DFT results

formula; theory; remark; per-path rate constant for hopping in the lowest-barrier direction at 25 °C [s⁻¹]; per-path rate constant for hopping in the lowest-barrier direction at 100 °C [s⁻¹]; per-path rate constant for hopping in the lowest-barrier direction at 250 °C [s⁻¹]; per-path rate constant for hopping in the lowest-barrier direction at 400 °C [s⁻¹]
lone Co ad-atom on Pt(100); transition-state theory on RPBE with r2SCAN+rVV10's prefactor; the same calculation in r2SCAN+rVV10 missed its lab check on barriers; 0.00012; 0.25; 1600; 210000